Co3AlSi5 (space group Imm2, No. 44) / r²SCAN / ω_p,mid/ω_p,max (principal values): 0.94 / solar absorptance of a flat surface: 39 % / light transmittance τ_v of a layer of thickness 10 nm under daylight illumination: 54 % / −ε_1/ε_2 at 633 nm: 0.46 / optical reflectance for 633 nm light: 48 % / 633 nm reflectivity contrast between light polarizations: 1 points
Ni5Si (space group Cmmm) / r²SCAN / ω_p,mid/ω_p,max (principal values): 0.88 / solar absorptance of a flat surface: 32 % / light transmittance τ_v of a layer of thickness 10 nm under daylight illumination: 20 % / −ε_1/ε_2 at 250 nm: 0.00 / optical reflectance for 250 nm light: 30 % / 250 nm reflectivity contrast between light polarizations: 1 points
In3Se (space group R-3m, No. 166) / r²SCAN+rVV10 / ω_p,mid/ω_p,max (principal values): 1 / solar absorptance of a flat surface: 33 % / light transmittance τ_v of a layer of thickness 10 nm under daylight illumination: 16 % / −ε_1/ε_2 at 633 nm: 0.36 / optical reflectance for 633 nm light: 65 % / 633 nm reflectivity contrast between light polarizations: 3 points
Hg5TeS4 (space group P3m1, No. 156) / r²SCAN+rVV10 (remark: only rough, in a semimetal) / ω_p,mid/ω_p,max (principal values): 1